Calculated properties

With r2SCAN+rVV10, we obtain for the NbSe2/ML MoSSe (Se side down) contact an unrelaxed work of separation W_sep of 0.310 J/m², a vertical distance between the monolayer and the surface of 3.42 Å, a WF of the contact of 5.76 eV and a vacuum level (VL) shift due to the added sheet of 0.359 eV. With r²SCAN, we obtain for the (10-10) face of hexagonal SiO2 (space group P61, hexagonal) an E_vac − E_VBM of 7.16 eV. In the lab, SiO2 (amorphous) shows an ionisation energy of 9.4 eV.